Calculated properties

TaNi3GeSi3 in Pm was studied in MACE-MPA-0 (machine-learned potential) (remark: doubtful: it relaxed to a cell whose proportions differ from the given one's by over 8%), where its bulk modulus B equals 148 GPa.